PBEsol+DMFT run on tetragonal Hf₄FeZn (space group P4/mmm) finished: computed electronic band gap = 0.00 eV